DFT results

## KZnSb (P-6m2)
HSE06 results
calculated width of the largest electronic gap close to EF: 1.217 eV
calculated HOMO-LUMO gap: 1.217 eV

## BaCN₂ (R3̄c), Al atom occupying a C lattice site, 1 in 12
HSE06 results
calculated width of the largest electronic gap close to EF: 2.438 eV
calculated HOMO-LUMO gap: 0.722 eV
total magnetic moment per cell: 1 μB
maximum local spin moment: 0.366 μB

## Mg3Zn4O7 (Imm2), neutral Zn vacancy (site 1 of 2), 28-atom cell
RS-DDH results
calculated width of the largest electronic gap close to EF: 1.866 eV
total magnetic moment per cell: 2 μB
maximum local spin moment: 0.452 μB

## LuSb₂O₄Cl (P4/mmm), S atom occupying an O lattice site, 1 in 16
LDA results
remark: doubtful: the cells may differ in a second way, such as a distortion that only some of them made, so their differences needn't come from the stated change
calculated width of the largest electronic gap close to EF: 2.290 eV
calculated HOMO-LUMO gap: 2.290 eV